Computed values

Formula, Symmetry, System, measured, Method, Result
tetragonal Fe2B, I4/mcm, (332) surface plane, Fe2B (I4/mcm): work function = 3.3 eV, r²SCAN, workfunction 4.62 eV
RhCu8, I4/mmm, -, -, r²SCAN, compression modulus 175 GPa
ZnInGaO4, R3m, -, -, r²SCAN, maximum directional lattice thermal conductivity at 300 K from the Boltzmann transport equation with r2SCAN 25.31 W m-1 K-1
Sr3UN4, Fmm2, -, -, r²SCAN, compression modulus 87 GPa
Hf2Zn, I4/mmm, (105) surface plane, -, r²SCAN, surface energy 1.98 J m-2
betaI-Li2CoSiO4, -, -, -, r2SCAN+U, site magnetic moment (max.) 2.50 μ_B; μ0M 0.00 T; magnetic energy difference ΔE = E_other − EFM (lowest-energy other order) -5 meV per magnetic atom
DyFe2Al, P-3m1, -, -, r²SCAN, E_form -0.19 eV per atom
Bi2GeTe4, R-3m, -, -, r2SCAN with spin-orbit coupling, "signed inversion gap at the r2SCAN level (positive if normal, negative if inverted) 0.04 eV"
ThH2I2, R-3m, -, -, r2SCAN+D4, density 6.63 g/cm^3; decomposition energy (negative if stable) 11 meV atom⁻¹
Ti2BC, Cmcm, -, -, r²SCAN, E_form -0.93 eV per atom
Li2ZnSiTe4, I-42m, -, -, HSE, calculated VBM–CBM gap 1.80 eV
GdGaCl, R-3m, -, -, r2SCAN+rVV10, net magnetic moment μ 0.00 Bohr magnetons per atom